r2SCAN gives a Ga atom (bonded to 4 O at 1.86 to 1.92 Å) in low-density a-InGaZnO$_4$ (ρ = 5.24 g/cm³) (pristine, quenched model 2) (remark: such values missed their lab check; a learned potential made the glass) a ⁷¹Ga C_Q of 25.4 MHz and a η$_Q$ of 0.17.